r2SCAN with spin–orbit coupling gives holes in BaHf(AsO4)2 (C2/m) a Seebeck coefficient at 600 K (doping 1e+18 per cm³) of 794 μV/K, a Seebeck coefficient at 600 K (doping 1e+19 per cm³) of 596 μV/K, a Seebeck coefficient at 600 K (doping 1e+20 per cm³) of 398 μV/K and a Seebeck coefficient at 600 K (doping 1e+21 per cm³) of 202 μV/K.